formula; system; method; remark; result
a-In–Ga–Zn–O with cation ratio In:Ga:Zn = 3:1:1; Ga atom (bonded to 4 O at 1.78 to 1.94 Å), defect-free, quenched sample 5; r2SCAN with semicore states; "such values missed their lab check; a learned potential made the glass"; quadrupole coupling C_Q of ⁷¹Ga 22.9 MHz
am-Ga2O3; "Ga atom (bonded to 4 O; 3.56 Å from the defect) at an O vacancy holding one H (charge +1; as H on metal; the missing O was bonded to 3 Ga; nearest metals Ga at 1.8 Å, Ga at 2.1 Å, Ga at 2.4 Å, Ga at 3.2 Å and Ga at 3.5 Å)"; HSE06 on r2SCAN geometries; "such values missed their lab check; a learned potential made the glass"; quadrupole coupling C_Q of ⁷¹Ga 17.2 MHz
amorphous GaZnO_x (Ga/Zn = 5/1); "Ga atom (bonded to 5 O; 3.78 Å from the defect) at an O vacancy (charge 0; the missing O was bonded to 2 Ga and 1 Zn; nearest metals Ga at 1.6 Å, Ga at 1.7 Å, Zn at 2.6 Å, Ga at 3.0 Å and Ga at 3.3 Å)"; LAK on r2SCAN geometries; "such values missed their lab check; a learned potential made the glass"; quadrupole coupling C_Q of ⁷¹Ga 19.1 MHz
amorphous GaZnO_x (Ga/Zn = 1/2); "Ga atom (bonded to 4 O; 2.46 Å from the defect) at an O vacancy holding two H (charge +2; as one H on metal and a hydroxyl; the missing O was bonded to 2 Ga and 1 Zn; nearest metals Ga at 1.9 Å, Ga at 1.9 Å, Ga at 2.9 Å, Zn at 3.0 Å and Zn at 3.3 Å)"; LAK on r2SCAN geometries; "such values missed their lab check; a learned potential made the glass"; quadrupole coupling C_Q of ⁷¹Ga -12.2 MHz
amorphous In-Ga-Zn oxide (In:Ga:Zn = 2:1:2); "Ga atom (bonded to 4 O; 3.57 Å from the defect) (the lower in coupling of 2 such) at an O vacancy (charge 0; the missing O was bonded to 2 In and 1 Zn; nearest metals In at 1.7 Å, In at 1.9 Å, Zn at 2.0 Å, Zn at 2.9 Å and Ga at 3.6 Å)"; LAK on r2SCAN geometries; "such values missed their lab check; a learned potential made the glass"; quadrupole coupling C_Q of ⁷¹Ga -16.4 MHz
amorphous Ga-Zn oxide (Ga:Zn = 1:1); "Ga atom (bonded to 4 O; 3.70 Å from the defect) at an O vacancy (charge +2; the missing O was bonded to 1 Ga and 3 Zn; nearest metals Ga at 2.2 Å, Zn at 2.7 Å, Zn at 2.8 Å, Zn at 2.8 Å and Zn at 3.1 Å)"; r²SCAN; "such values missed their lab check; a learned potential made the glass; includes a lasting rearrangement of the glass"; "quadrupole coupling C_Q of ⁷¹Ga -14.6 MHz; field-gradient asymmetry η 0.31"
a-In–Ga–Zn–O with cation ratio In:Ga:Zn = 1:4:1; "Ga atom (bonded to 4 O; 2.76 Å from the defect) at interstitial H (charge -1; as a hydroxyl; nearest metals Ga at 2.4 Å, Zn at 2.5 Å, Ga at 2.8 Å, In at 2.8 Å and Zn at 3.0 Å)"; LAK on r2SCAN geometries; "such values missed their lab check; a learned potential made the glass; metals trap two of the electrons, and in HSE06 such forms are almost never as stable as charge +1"; quadrupole coupling C_Q of ⁷¹Ga 19.3 MHz
amorphous InGaO_x (In/Ga = 1/5); "Ga atom (bonded to 5 O; to 4 O without the defect; 3.28 Å from the defect) at an O vacancy (charge +2; the missing O was bonded to 3 Ga; nearest metals Ga at 1.7 Å, Ga at 2.1 Å, Ga at 2.2 Å, Ga at 2.5 Å and Ga at 3.3 Å)"; HSE06 on r2SCAN geometries; "such values missed their lab check; a learned potential made the glass"; quadrupole coupling C_Q of ⁷¹Ga 14.6 MHz
amorphous In-Ga oxide (In:Ga = 2:1); "Ga atom (bonded to 6 O; to 4 O without the defect; 3.72 Å from the defect) at interstitial H (charge -1; as H on metal; nearest metals In at 1.8 Å, In at 2.0 Å, Ga at 2.4 Å, Ga at 3.3 Å and Ga at 3.6 Å)"; LAK on r2SCAN geometries; "such values missed their lab check; a learned potential made the glass; usually not the lowest form at this charge"; quadrupole coupling C_Q of ⁷¹Ga 18.9 MHz
amorphous Ga-Zn oxide (Ga:Zn = 2:1); "Ga atom (bonded to 4 O; 2.67 Å from the defect) at an O vacancy (charge +2; the missing O was bonded to 2 Ga and 1 Zn; nearest metals Zn at 2.2 Å, Ga at 2.7 Å, Ga at 3.3 Å, Ga at 3.5 Å and Zn at 3.5 Å)"; LAK on r2SCAN geometries; "such values missed their lab check; a learned potential made the glass"; quadrupole coupling C_Q of ⁷¹Ga -14.4 MHz
InGaZnO4 quenched into the amorphous state at 3 K ps⁻¹; "Ga atom (bonded to 5 O; 3.47 Å from the defect) at an O vacancy holding one H (charge -1; as H on metal; the missing O was bonded to 1 In, 1 Ga and 2 Zn; nearest metals Zn at 1.3 Å, Ga at 1.9 Å, Zn at 1.9 Å, In at 2.6 Å and Ga at 3.2 Å)"; LAK on r2SCAN geometries; "such values missed their lab check; a learned potential made the glass; it may ionize in a larger cell; metals trap two of the electrons, and in HSE06 such forms are almost never as stable as charge +1"; quadrupole coupling C_Q of ⁷¹Ga 12.1 MHz
a-In–Ga–Zn–O with cation ratio In:Ga:Zn = 1:2:1; "Ga atom (bonded to 4 O; 3.83 Å from the defect) at an O vacancy holding two H (charge +2; as one H on metal and a hydroxyl; the missing O was bonded to 2 In, 1 Ga and 1 Zn; nearest metals Zn at 2.0 Å, In at 2.2 Å, In at 2.3 Å, Ga at 2.5 Å and In at 3.4 Å)"; HSE06 on r2SCAN geometries; "such values missed their lab check; a learned potential made the glass"; quadrupole coupling C_Q of ⁷¹Ga 15.2 MHz
a-In–Ga–Zn–O with cation ratio In:Ga:Zn = 1:1:4; Ga atom (bonded to 4 O at 1.84 to 1.87 Å), defect-free, quenched sample 5; LAK on r2SCAN geometries; "such values missed their lab check; a learned potential made the glass; the sign means little, as η is near 1"; quadrupole coupling C_Q of ⁷¹Ga 4.6 MHz
amorphous InGaO_x (In/Ga = 1/1); "Ga atom (bonded to 4 O; 3.53 Å from the defect) at an O vacancy holding one H (charge +1; as H on metal; the missing O was bonded to 1 In and 2 Ga; nearest metals Ga at 1.9 Å, In at 2.2 Å, Ga at 2.4 Å, Ga at 2.9 Å and Ga at 3.5 Å)"; r²SCAN; "such values missed their lab check; a learned potential made the glass"; "quadrupole coupling C_Q of ⁷¹Ga 14.9 MHz; field-gradient asymmetry η 0.63"
amorphous In-Ga oxide (In:Ga = 1:2); "Ga atom (bonded to 5 O; 3.57 Å from the defect) at interstitial H (charge -1; as H on metal; nearest metals In at 1.8 Å, Ga at 2.3 Å, Ga at 2.5 Å, In at 3.0 Å and In at 3.1 Å)"; HSE06 on r2SCAN geometries; "such values missed their lab check; a learned potential made the glass; usually not the lowest form at this charge"; quadrupole coupling C_Q of ⁷¹Ga -14.6 MHz
a-In–Ga–Zn–O with cation ratio In:Ga:Zn = 3:2:1; "Ga atom (bonded to 5 O; 3.64 Å from the defect) at an O vacancy (charge 0; the missing O was bonded to 1 In and 2 Ga; nearest metals Ga at 1.5 Å, In at 1.9 Å, Ga at 2.2 Å, Ga at 3.4 Å and Ga at 3.5 Å)"; LAK on r2SCAN geometries; "such values missed their lab check; a learned potential made the glass"; quadrupole coupling C_Q of ⁷¹Ga 12.8 MHz
amorphous GaZnO_x (Ga/Zn = 1/5); "Ga atom (bonded to 4 O; 3.62 Å from the defect) at an O vacancy holding one H (charge +1; as H on metal; the missing O was bonded to 2 Ga and 1 Zn; nearest metals Ga at 1.9 Å, Ga at 2.0 Å, Zn at 2.6 Å, Zn at 3.0 Å and Zn at 3.4 Å)"; HSE06 on r2SCAN geometries; "such values missed their lab check; a learned potential made the glass"; quadrupole coupling C_Q of ⁷¹Ga -16.4 MHz
amorphous In-Ga-Zn oxide (In:Ga:Zn = 2:3:1); Ga atom (bonded to 4 O at 1.83 to 1.91 Å) (the higher in coupling of 2 such), defect-free, quenched sample 5; LAK on r2SCAN geometries; "such values missed their lab check; a learned potential made the glass"; quadrupole coupling C_Q of ⁷¹Ga -14.5 MHz
a-In–Ga–Zn–O with cation ratio In:Ga:Zn = 5:1:3; "Ga atom (bonded to 4 O; 2.30 Å from the defect) at interstitial H (charge +1; as a hydroxyl; nearest metals Ga at 2.3 Å, In at 2.5 Å, Ga at 2.8 Å, In at 2.9 Å and Zn at 3.0 Å)"; LAK on r2SCAN geometries; "such values missed their lab check; a learned potential made the glass; includes a lasting rearrangement of the glass"; quadrupole coupling C_Q of ⁷¹Ga 22.4 MHz
a-In–Ga–Zn–O with cation ratio In:Ga:Zn = 5:1:6; "Ga atom (bonded to 5 O; to 4 O without the defect; 2.70 Å from the defect) at interstitial H (charge -1; as a hydroxyl; nearest metals Zn at 2.5 Å, Zn at 2.6 Å, Ga at 2.7 Å, In at 2.7 Å and In at 2.8 Å)"; HSE06 on r2SCAN geometries; "such values missed their lab check; a learned potential made the glass; it may ionize in a larger cell; metals trap two of the electrons, and in HSE06 such forms are almost never as stable as charge +1; includes a lasting rearrangement of the glass"; quadrupole coupling C_Q of ⁷¹Ga 21.9 MHz